LaPt₂Al₂ [I4/mmm]
functional: r²SCAN
300 K lattice-scattering resistivity in the basal plane: 17.85 micro-ohm cm
phonon-limited electrical resistivity ρc at 300 K: 46.75 micro-ohm cm
electron-phonon mass enhancement parameter λ: 0.675
electronic mean free path ℓ at 300 K: 4.888 nm

Ta₄CN [P3̄m1]
functional: r²SCAN
300 K lattice-scattering resistivity in the basal plane: 20.17 micro-ohm cm
phonon-limited electrical resistivity ρc at 300 K: 13.81 micro-ohm cm
electron-phonon mass enhancement parameter λ: 0.481
electronic mean free path ℓ at 300 K: 6.992 nm

Mg3PdAl3Ge2 [P-62m]
functional: r²SCAN
300 K lattice-scattering resistivity in the basal plane: 15.20 micro-ohm cm
phonon-limited electrical resistivity ρc at 300 K: 10.02 micro-ohm cm
electron-phonon mass enhancement parameter λ: 0.224
electronic mean free path ℓ at 300 K: 18.39 nm

RuRh2 [P-3m1]
functional: r²SCAN
300 K lattice-scattering resistivity in the basal plane: 6.285 micro-ohm cm
phonon-limited electrical resistivity ρc at 300 K: 8.857 micro-ohm cm
electron-phonon mass enhancement parameter λ: 0.483
electronic mean free path ℓ at 300 K: 7.002 nm

MoNi₂Al [P6₃/mmc]
functional: GGA-PBEsol
remark: doubtful
300 K lattice-scattering resistivity in the basal plane: 155.9 micro-ohm cm
phonon-limited electrical resistivity ρc at 300 K: 93.35 micro-ohm cm
electron-phonon mass enhancement parameter λ: 0.480
electronic mean free path ℓ at 300 K: 1.456 nm

YCuZnAl [R3m]
functional: r²SCAN
300 K lattice-scattering resistivity in the basal plane: 19.07 micro-ohm cm
phonon-limited electrical resistivity ρc at 300 K: 40.78 micro-ohm cm
electron-phonon mass enhancement parameter λ: 0.483
electronic mean free path ℓ at 300 K: 6.950 nm

ZrPdAl [P63/mmc], on the lattice of ZrNiAl
functional: GGA-PBEsol
300 K lattice-scattering resistivity in the basal plane: 33.48 micro-ohm cm
phonon-limited electrical resistivity ρc at 300 K: 17.33 micro-ohm cm
electron-phonon mass enhancement parameter λ: 0.483
electronic mean free path ℓ at 300 K: 5.896 nm

Sr₂Ca [R3̄m]
functional: r²SCAN
300 K lattice-scattering resistivity in the basal plane: 19.37 micro-ohm cm
phonon-limited electrical resistivity ρc at 300 K: 16.35 micro-ohm cm
electron-phonon mass enhancement parameter λ: 0.225
electronic mean free path ℓ at 300 K: 12.41 nm